Calculated properties

In2Al2N3As (Pm), -3% biaxial strain in the (001) plane | r²SCAN+SOC | DOS within ~0.2 eV of EF 0.117 states/eV per atom | strain energy Es 20.77 meV per atom | mean in-plane stress σ∥ (positive = tensile) -7.382 GPa